Calculated properties

tetragonal Ag2 Au5 Mg1 (space group No. 139), -1.5% (100) biaxial strain / r2SCAN / density of states within about 0.2 eV of the Fermi level 0.275 states/eV per atom / energy relative to the unstrained cell 2.294 meV/atom / mean in-plane stress, positive in tension -1.509 GPa